Calculated properties

Crystal; Space group; System; Method; Remark; Energy of substitution [eV]
SrBe3O4; P-62c; K substituting for Sr, 1 in 6; GGA-PBEsol; doubtful: it includes the strain energy of another functional's geometry; 4.69
beta-SiC; -; Sn_Si, 1-in-27 replacement; LDA; -; 2.98
Sb2S3; C2/m; Bi_S (3-fold site), 1-in-18 replacement; r2SCAN+D3(BJ); -; 1.60
GaLiS2; P-3m1; Br_S, 1-in-18 replacement; PBE+D3(BJ); doubtful: it includes the strain energy of another functional's geometry; 0.37